First-principles data

r²SCAN+rVV10 shifted to the HSE06 gap gives PtGeF6 [C2/m] an onset of direct absorption at 1 per μm of 3.65 eV, a calculated onset above band gap of 0.02 eV, an onset of direct absorption at 10 per μm of 6.84 eV, a direct absorption at 589 nm of 0.00 per μm and an efficiency of an ideal solar cell 0.5 μm thick by direct absorption of 0.6 %.

r²SCAN+rVV10 shifted to the HSE06 gap predicts that triclinic C13H19N5O3 [P-1, #2] has an onset of direct absorption at 1 per μm of 4.76 eV, a calculated onset above band gap of 0.05 eV, an onset of direct absorption at 10 per μm of 4.80 eV, a direct absorption at 589 nm of 0.00 per μm and an efficiency of an ideal solar cell 0.5 μm thick by direct absorption of 0.0 %.

r²SCAN shifted to the HSE06 gap gives triclinic Zn2Ba2B6O13 [P-1, #2] an onset of direct absorption at 1 per μm of 6.43 eV, a calculated onset above band gap of 0.45 eV, an onset of direct absorption at 10 per μm of 7.57 eV, a direct absorption at 589 nm of 0.00 per μm and an efficiency of an ideal solar cell 0.5 μm thick by direct absorption of 0.0 %.

r²SCAN+U+rVV10 shifted to the HSE06 gap gives KMnInCl4 [P21/m] an onset of direct absorption at 1 per μm of 4.49 eV, a calculated onset above band gap of 0.10 eV, an onset of direct absorption at 10 per μm of 4.62 eV, a direct absorption at 589 nm of 0.00 per μm and an efficiency of an ideal solar cell 0.5 μm thick by direct absorption of 0.0 %.

r²SCAN shifted to the HSE06 gap gives rhombohedral Pa2NaKO6 [R3, #146] an onset of direct absorption at 1 per μm of 5.50 eV, a calculated onset above band gap of 0.45 eV, an onset of direct absorption at 10 per μm of 5.86 eV, a direct absorption at 589 nm of 0.00 per μm and an efficiency of an ideal solar cell 0.5 μm thick by direct absorption of 0.0 %.

r²SCAN+rVV10 shifted to the HSE06 gap gives C4H6ON2S2 [P-1] an onset of direct absorption at 1 per μm of 3.81 eV, a calculated onset above band gap of 0.07 eV, an onset of direct absorption at 10 per μm of 3.89 eV, a direct absorption at 589 nm of 0.00 per μm and an efficiency of an ideal solar cell 0.5 μm thick by direct absorption of 0.3 %.

r²SCAN+rVV10 shifted to the HSE06 gap predicts that tetragonal EuBa3I8 [I4/mmm, #139] has an onset of direct absorption at 1 per μm of 4.18 eV, a calculated onset above band gap of 0.72 eV, an onset of direct absorption at 10 per μm of 6.58 eV, a direct absorption at 589 nm of 0.00 per μm and an efficiency of an ideal solar cell 0.5 μm thick by direct absorption of 0.1 %.

r²SCAN+U shifted to the HSE06 gap gives LiVO(CO3) [P21/c] an onset of direct absorption at 1 per μm of 2.87 eV, a calculated onset above band gap of 0.17 eV, an onset of direct absorption at 10 per μm of 3.50 eV, a direct absorption at 589 nm of 0.00 per μm and an efficiency of an ideal solar cell 0.5 μm thick by direct absorption of 5.7 %.